DFT (PBEsol) run on Pt₈PdAl₂ intermetallic in C2/m, (100) face, d_slab = 13.3 Å finished: D(E) averaged from about 0.2 eV below to about 0.2 eV above E_F = 0.782 states/eV per atom
HSE06 hybrid DFT run on BaCdO₂ (barium cadmium oxide) in Pnma, (001) face, d_slab = 6.0 Å finished: theoretical smallest direct gap = 3.063 eV
DFT (PBEsol) run on Ti2WRh in P4/mmm, (110) surface, 6.6 Å film finished: surface energy = 2.73 J/m^2
HSE06 hybrid DFT run on Al₃InBAs₅ in R3m (remark: doubtful: the gap is so narrow that the bands may be inverted) finished: electron effective mass = 0.11 m_e
r2SCAN+SOC run on Sb₂AsS₂, neutral S_Sb (3-fold site) in a sheet, 30-atom supercell, elemental reference states (remark: doubtful: it includes the strain energy of another functional's geometry) finished: E_form = 0.71 eV
HISS run on LaPt3Al2 in Cmcm, neutral La-on-Al antisite, 24-atom cell finished: D(E) averaged from about 0.4 eV below to about 0.4 eV above E_F = 0.362 states/eV per atom
DFT-LDA run on CdSb₂ (cadmium antimonide) in P-3m1, Pb_Sb, 1/18 substitution (remark: doubtful: it includes the strain energy of another functional's geometry) finished: substitution energy E_sub = -0.01 eV
r2SCAN meta-GGA run on ScInTe₃ (scandium indium telluride) in Cmc2₁, sheet, 2-layer-thick film finished: electron effective mass = 0.32 m_e
HSE06 hybrid DFT run on La₂Pt₄InSi₃ (lanthanum platinum indium silicide) in P-4m2 finished: D(E) averaged from about 0.4 eV below to about 0.4 eV above E_F = 0.407 states/eV per atom
PET-OMAD-S (machine-learned potential) run on MgRh₅Zn₄ intermetallic in P4/mmm finished: C44 = 107.2 GPa, isotropic Poisson ratio (VRH) = 0.302, polycrystalline longitudinal sound velocity = 5.251 km/s, transverse wave speed c_T in a polycrystalline solid = 2.796 km/s, Debye temperature from elastic wave velocities = 391.6 K
HSE06 hybrid DFT run on Zr₃Au₃Cu₂ intermetallic in P-62m, (10-10) face, d_slab = 5.9 Å finished: D(E) averaged from about 0.2 eV below to about 0.2 eV above E_F = 0.885 states/eV per atom
r2SCAN meta-GGA run on ScNiCu intermetallic in Cmcm, (100) face, d_slab = 7.9 Å finished: vacuum work function = 4.02 eV
Hartree-Fock run on PbTl₂OsO₆ (lead thallium osmium oxide) in R-3 (remark: doubtful) finished: theoretical maximum gap around the Fermi energy = 3.167 eV, theoretical energy separation between the highest filled and lowest empty states = 3.167 eV
r2SCAN meta-GGA run on GaAg₂BS₄ in I-4 finished: volume = 18.8 Å³/atom
DFT (PBEsol) run on Cd₄AsSe₂I in I-42m, (100) face, d_slab = 9.3 Å finished: surface energy = 0.39 J/m^2
optPBE-vdW run on AuZnGe (gold zinc germanide) in F-43m, (110) face, d_slab = 4.3 Å (remark: doubtful: it includes the strain energy of another functional's geometry) finished: surface energy = 0.79 J/m^2
DFT (PBEsol) run on MgLaNiAl intermetallic, (110) film, film thickness ~8 Å, plane indexed on the ordered lattice finished: vacuum work function = 4.02 eV
PET-MAD-S 1.6 (machine-learned potential) run on AgYSSe in R-3m, (0001) face, d_slab = 10.9 Å finished: surface energy = 0.38 J/m^2
HISS run on Al₄Zr₂C₅ (aluminum zirconium carbide) in R-3m, Cl_C (next to 3 Al and 3 Zr), 1/20 substitution finished: D(E) averaged from about 0.4 eV below to about 0.4 eV above E_F = 0.074 states/eV per atom
HSE06 hybrid DFT run on BaSrLi2Bi2Te6 in Pm finished: volume = 33.8 Å³/atom
DFT (PBEsol) run on Ag₅Cu₂ intermetallic in C2/m, (100) face, d_slab = 14.2 Å finished: D(E) averaged from about 0.2 eV below to about 0.2 eV above E_F = 0.283 states/eV per atom
HSEsol run on Nb₄O₅ (niobium oxide) in P4₂/nmc, Fe_Nb, 1/16 substitution finished: degree of spin polarisation around E_F = -9.43 %, net spin magnetisation per cell = 1 μ_B, maximum site-projected spin moment = 3.415 μ_B
SOGGA run on NbV5 in P-3m1, (10-10) surface, 11.1 Å film finished: D(E) averaged from about 0.2 eV below to about 0.2 eV above E_F = 1.621 states/eV per atom
HSE06 hybrid DFT run on Au₅Zn₂ intermetallic in C2/c, (001) face, d_slab = 7.3 Å finished: theoretical electronic band gap = 0.00 eV
r2SCAN meta-GGA run on Hf5ZrFeAs2 in Amm2 finished: transverse wave speed c_T in a polycrystalline solid = 2.611 km/s, Debye temperature from elastic wave velocities = 325.4 K
r2SCAN meta-GGA run on Hg₃AsS₄Br in P6₃mc, Au_Hg, 1/12 substitution (remark: doubtful) finished: substitution energy E_sub = 1.39 eV
rVV10 run on CoTe in P4/nmm, sheet, 2 layers finished: vacuum work function = 4.24 eV
HSE06 hybrid DFT run on Zn₄SSe₃ in P3m1 finished: theoretical electronic band gap = 2.45 eV
r2SCAN meta-GGA run on MgY2Ag5 in I4/mmm, neutral Ag-on-Mg antisite, 32-atom cell, from the pure elements finished: E_form = 0.27 eV
HSE06+D3(BJ) run on In2SeS in P63mc finished: theoretical maximum gap around the Fermi energy = 1.414 eV, theoretical energy separation between the highest filled and lowest empty states = 1.414 eV
vdW-DF run on θ-CuAl₂ in I4/mcm finished: D(E) averaged from about 0.4 eV below to about 0.4 eV above E_F = 0.358 states/eV per atom
DFT-LDA run on ZnGeSbAs in I2₁2₁2₁ finished: G_VRH = 34.06 GPa, polycrystalline Young's modulus (Hill) = 87.27 GPa, ω_max(Γ) of the simulation cell = 255.3 cm-1, isotropic Poisson ratio (VRH) = 0.281, polycrystalline longitudinal sound velocity = 4.469 km/s, transverse wave speed c_T in a polycrystalline solid = 2.465 km/s